First-principles data

| compound | space group | system | method | remark | result |
|---|---|---|---|---|---|
| A15 Ti₃Au | - | Ti-site Zn, 1 in every 24 substituted | MS1 | doubtful: the average over energy may be far from the value at the Fermi level itself, and can even change the other way | near-Fermi-level density of states (DOS, window half-width ≈ 0.4 eV) 1.013 states/eV per atom |
| BaMg₂Ag₄ | I4/mmm, #139 | Mg-site Sn, 1 in every 8 substituted | PBEsol | - | near-Fermi-level density of states (DOS, window half-width ≈ 0.4 eV) 0.382 states/eV per atom |
| Hf₁₁CdSi₈ | I4/m, #87 | - | LDA | - | near-Fermi-level density of states (DOS, window half-width ≈ 0.4 eV) 0.542 states/eV per atom |
| Ta₃W₃Mo₂ | Amm2, #38 | neutral vacant Mo site (next to 2 Mo, 4 Ta and 2 W), cell size N_atoms = 32 | r2SCAN | - | near-Fermi-level density of states (DOS, window half-width ≈ 0.4 eV) 0.655 states/eV per atom |
| Si5GeC4 | Imm2 | - | PBEsol | - | near-Fermi-level density of states (DOS, window half-width ≈ 0.4 eV) 0.099 states/eV per atom; mixing energy relative to Ge₃C₂ and Si₃C₂ in the Imm2 structure -64.93 meV atom⁻¹ |
| SrNi₂Ga₉ | P6/mmm, #191 | Ga-site In (2-fold site), 1 in every 18 substituted | r2SCAN | - | near-Fermi-level density of states (DOS, window half-width ≈ 0.4 eV) 0.325 states/eV per atom |
| pentatitanium trisilicide (Ti₅Si₃) | P6₃/mcm, #193 | Si-site Pt, 1 in every 12 substituted | PBEsol | - | near-Fermi-level density of states (DOS, window half-width ≈ 0.4 eV) 0.777 states/eV per atom |
| CrMo₃Fe₂ | Amm2, #38 | - | SCAN+rVV10 | doubtful | near-Fermi-level density of states (DOS, window half-width ≈ 0.4 eV) 0.632 states/eV per atom; spin polarization ratio near the Fermi energy 4.38 %; max. atomic spin moment ms 2.641 μB |
| Ta2Si | I4/mcm | Al substituting for Ta, 1 in 16 | optPBE-vdW | - | near-Fermi-level density of states (DOS, window half-width ≈ 0.4 eV) 0.579 states/eV per atom |
| D022 VPt₃ | - | vanadium-site Si, 1 in every 8 substituted | r2SCAN | doubtful | near-Fermi-level density of states (DOS, window half-width ≈ 0.4 eV) 0.833 states/eV per atom; spin polarization ratio near the Fermi energy 24.14 %; total spin moment ms of the cell 5.809 μB; max. atomic spin moment ms 1.384 μB |
| RuPtRh₄Co₂Al₈ | P2/m, #10 | - | SG4 | - | near-Fermi-level density of states (DOS, window half-width ≈ 0.4 eV) 0.382 states/eV per atom |
| Sn₂Si₃ | Cm, #8 | Sn-site Sb (site 1 of 4), 1 in every 12 substituted | HSE03 | - | near-Fermi-level density of states (DOS, window half-width ≈ 0.4 eV) 0.180 states/eV per atom |
| HfZr7N8 | C2/m | - | optB88-vdW | - | near-Fermi-level density of states (DOS, window half-width ≈ 0.4 eV) 0.333 states/eV per atom |
| LaSc₃Al₈ | P3m1, #156 | - | LDA | - | near-Fermi-level density of states (DOS, window half-width ≈ 0.4 eV) 0.591 states/eV per atom |
| LaCu₃Ga₄ | P4/mmm, #123 | - | HSEsol | - | near-Fermi-level density of states (DOS, window half-width ≈ 0.4 eV) 0.383 states/eV per atom |
| Pd6TeSe7 | Cm | - | r²SCAN+D3(BJ) | - | near-Fermi-level density of states (DOS, window half-width ≈ 0.4 eV) 0.405 states/eV per atom; mixing energy relative to Pd₃Te₄ and Pd₃Se₄ in the R3̄m structure 4.007 meV atom⁻¹ |